Compound, Space group, Method, Calculated band gap [eV]
eta-AuSn4, Ccce, mBEEF, 0.00
tetragonal Ti8Cr, I4/mmm, DFT-HSE06, 0.00